{"compound": "(101)-oriented alpha-cristobalite SiO₂ with 4.9 Q3 Si-OH surface sites per nm²", "system": "band of the bend of OH bonded to In and Si (one mode per cell) at the reacting site after the step O-H* + InMe3 → O-InMe2* + CH4, lateral cell size 1.6 nm²", "method": "r²SCAN+rVV10", "remark": "such values missed their lab check in r2SCAN+rVV10; the product may have lower forms", "harmonic wavenumber [cm-1]": 1083, "harmonic wavenumber with D in place of H [cm-1]": 815}
{"compound": "OH/H-terminated Si(100)-(2×1) (one of each per dimer, all OH on the same side of the dimer row)", "system": "band of the bend of OH bonded to Si (mixed with the motion of the slab's own bonds; 4 modes per cell), lateral cell size 1.2 nm²", "method": "rev-vdW-DF2", "harmonic wavenumber (intensity-weighted mean) [cm-1]": 897}